According to r²SCAN+rVV10, Ce2USe4 (space group I-42d) has a product of resistivity and electron mean free path along the least favourable axis of 89.6 ×10⁻¹⁶ Ω m² and a current spin polarization of 79 %.

According to r²SCAN, Ni4La3Si4 (space group #71) has a product of resistivity and electron mean free path along the least favourable axis of 23.9 ×10⁻¹⁶ Ω m².